3C-silicon carbide, substitutional scandium impurity at the silicon site, most favourable atomic arrangement for each defect charge by HSE06 hybrid DFT (remark: not checked against measurements) → ε(0/-) − Ev 0.57 eV, dε(0/-1)/dP, referenced to the VBM 4 meV/GPa, d[EC − ε(0/-1)]/dP -7 meV/GPa; vs measured: SiC (phase not stated): defect level above the valence band = 0.5 eV (for Sc, acceptor, thermal activation energy at low concentration)